rev-vdW-DF2//r2SCAN+rVV10 run on low-cristobalite SiO2(101) with 4.9 single silanol groups per square nanometre, reaction O-Sn(NMe2)3* + O → O-Sn(NMe2)2(NMeCH2)* + OH (hydrogen abstraction by a radical; following O-H* + Sn(NMe2)4 → O-Sn(NMe2)3* + HNMe2; the grafted Sn is bonded to one O of the surface), surface cell area 1.63 nm² (remark: not checked against measurements; other bonds change too) finished: ΔE_rxn from the separated reactants to the separated products = -1.43 eV
scalar-relativistic CCSD(T) run on an isolated pair of neutral Tc and I atoms, lowest electronic state found, spin-unrestricted (remark: less sure, as one determinant describes the pair poorly; unlike r2SCAN's) finished: twice the total spin projection (2S_z) at 2.4 Å = 4
B2GP-PLYP-D3(BJ)//ωB97X-D3(BJ) run on gas-phase dissociative electron attachment e⁻ + HfF2(NMe2)2 → HfF2(NMe2)⁻ + NMe2 (remark: not checked against measurements) finished: thermodynamic threshold (T = 0 K) = 3.36 eV
CCSD(T)//PBE0-D3(BJ) run on gas-phase reaction Ga(iPr)3 + HF → Ga(iPr)2F + C3H8 finished: enthalpy of reaction at 298 K = -127.5 kJ mol⁻¹
ωB97M-V/C-PCM//B3LYP-D4 run on reaction of aqueous HF plus H3O⁺ that breaks the Zr–N bond in a Zr(OH)3-NHZr(OH)3 cluster representing the oxidized surface of zirconium nitride, 1 M pre-complexed etchant, +3 explicit H2O, new metal-ligand bond forms first (remark: this method missed its lab check; no saddle was found, so a constrained structure stands in for it; includes the metal's uptake of water; the metal may hold too few waters; forms with a further bridge, which can be much lower, were left out) finished: Gibbs energy of the Zr–N cleavage transition state (TS2) at 25 °C measured from the reactants at infinite separation = -207.7 kJ mol⁻¹
r2SCAN+rVV10 run on O at the coincidence interface between Ru(0001) and bilayer graphene, interfacial area of 0.82 nm² per solute, 13:16 surface-cell matching, rotated 13.9°, strains of -1% and -1% applied to the graphene (remark: the same calculation in r2SCAN missed its lab check; an idealized interface, with no sites tried inside the graphene) finished: ΔW_sep per solute atom (Rice-Wang), solute on the Ru fracture surface, negative for embrittlement = -1.39 eV, change in work of separation per unit area (solute on the Ru fracture surface) = -0.27 J/m^2
RPBE//rev-vdW-DF2 run on SiI* on Si/Ti-terminated Ti5Si3(0001) (remark: the same calculation in rev-vdW-DF2 missed its lab check; the program warned about an electronic state) finished: formation energy relative to SiH4(g), HI(g) and H2(g) = -1.27 eV
r2SCAN+rVV10//rev-vdW-DF2 run on CuAl [C2/m, no. 12], (310)-oriented surface, outer planes as cut: Cu/Cu/Al/Al at depths of 0.0/0.3/0.6/0.7 Å, axes: 12.1 × 4.1 × 6.9 Å (remark: not checked against measurements) finished: specific surface energy (at mid-range chemical potentials) = 1.88 J/m^2